Task: estimate the SevenNet-0 (machine-learned potential) result for orthorhombic Ag3CuPd2Sn2 (Amm2, orthorhombic) (remark: without LO-TO splitting).
Answer: highest Γ-point phonon frequency 168 cm⁻¹